r2SCAN+rVV10 gives NH2 adsorbed on bare β-Si3N4(0001) (coverage 0.67 per nm², intact) (remark: the surface is metastable, as it has a lower form) a surface deformation energy of 1.37 eV, an adsorbate preparation energy of 0.02 eV, an adsorbate-slab interaction energy, excluding deformation energies of -4.83 eV, a dispersion component of the adsorption energy from the nonlocal correlation functional of -0.11 eV, a ΔZPVE upon adsorption of 0.20 eV and a highest adsorbate harmonic frequency of 3596 1/cm.

r2SCAN+rVV10 gives Ta(NtBu)(NEt2)3 adsorbed on bare bixbyite Y2O3(111) (associative (non-dissociative) adsorption at 0.52 nm⁻²) a surface deformation energy of 0.75 eV, an adsorbate preparation energy of 1.98 eV, an adsorbate-slab interaction energy, excluding deformation energies of -5.62 eV and a dispersion component of the adsorption energy from the nonlocal correlation functional of -1.29 eV.

r2SCAN+rVV10 predicts that H2 adsorbed on silicon (100)-(2×1) with one NH2 and one H on every dimer, the NH2 groups lined up on the same side of the row (associative (non-dissociative) adsorption at 0.85 nm⁻²) has a surface deformation energy of 0.00 eV, an adsorbate preparation energy of 0.00 eV, an adsorbate-slab interaction energy, excluding deformation energies of -0.06 eV, a dispersion component of the adsorption energy from the nonlocal correlation functional of -0.03 eV, a ΔZPVE upon adsorption of 0.06 eV and a highest adsorbate harmonic frequency of 4356 1/cm.

r2SCAN+rVV10 gives GaMe3 adsorbed on aminated monoclinic HfO2(001), with 3.8 bridging NH2 and 3.8 bridging OH per nm² (associative (non-dissociative) adsorption at 0.95 nm⁻²) (remark: the surface is metastable, as it has a lower form) a surface deformation energy of 0.14 eV, an adsorbate preparation energy of 0.39 eV, an adsorbate-slab interaction energy, excluding deformation energies of -1.62 eV and a dispersion component of the adsorption energy from the nonlocal correlation functional of -0.44 eV.

r2SCAN+rVV10 predicts that tricarbonyl(2,3-dimethylbutadiene)ruthenium adsorbed on amorphous SiO2 with 2.1 OSiMe3 and 2.1 OH per nm² (coverage 0.69 per nm², intact) (remark: one small patch, and a learned potential made the glass; the surface is metastable, as it has a lower form) has a surface deformation energy of 0.02 eV, an adsorbate preparation energy of 0.01 eV, an adsorbate-slab interaction energy, excluding deformation energies of -0.78 eV and a dispersion component of the adsorption energy from the nonlocal correlation functional of -0.58 eV.

r2SCAN+rVV10 predicts that bis(1-dimethylamino-2-methyl-2-propoxo)germanium adsorbed on bare Cu(111) (coverage 0.67 per nm², intact) has a surface deformation energy of 0.07 eV, an adsorbate preparation energy of 0.44 eV, an adsorbate-slab interaction energy, excluding deformation energies of -2.75 eV and a dispersion component of the adsorption energy from the nonlocal correlation functional of -1.13 eV.

r2SCAN+rVV10 predicts that C2H6 adsorbed on the hydrogen-terminated Si0.5Ge0.5(100) surface with a (2×1) dimer reconstruction and a single H on each dimer atom (associative (non-dissociative) adsorption at 0.82 nm⁻²) (remark: one random arrangement of the alloy) has a surface deformation energy of 0.00 eV, an adsorbate preparation energy of 0.00 eV, an adsorbate-slab interaction energy, excluding deformation energies of -0.20 eV and a dispersion component of the adsorption energy from the nonlocal correlation functional of -0.16 eV.

r2SCAN+rVV10 gives AlCl3 adsorbed on bare Re(0001) (coverage 0.95 per nm², intact) a surface deformation energy of 0.20 eV, an adsorbate preparation energy of 0.81 eV, an adsorbate-slab interaction energy, excluding deformation energies of -3.64 eV, a dispersion component of the adsorption energy from the nonlocal correlation functional of -0.59 eV, a ΔZPVE upon adsorption of 0.02 eV and a highest adsorbate harmonic frequency of 478 1/cm.